{"compound": "gaseous Htriaz", "system": "name: 1,3-diisopropyltriazene", "method": "ωB97X-D3(BJ)", "bond length r_max(N–N) [Å]": 1.342, "N-H bond distance [Å]": 1.008}